In replacing Fe (In_Fe) in D019 Fe3Sn [P63/mmc, #194] (1 in 18) was studied in r2SCAN+rVV10, where its substitution energy E_sub equals 1.28 eV.
The (100) surface of Rh4Ni3Ge [I4/mmm] (7.6 Å film) was studied in HSE03, where its density of states within about 0.2 eV of the Fermi energy equals 0.358 states/eV per atom, its spin polarization P close to the Fermi level equals -23.68 % and its maximum local spin moment equals 1.361 μ_B.
A (001)-oriented film of Co3PtNi2 (about 10 Å thick, with Cu for the outermost Co) was studied in r²SCAN, where its theoretical band-gap energy equals 0.00 eV.
Within r²SCAN, a neutral Te interstitial in SnGe5Te6 [Cm] (36-atom cell, from the pure elements) is found to have a ΔEf of 2.44 eV.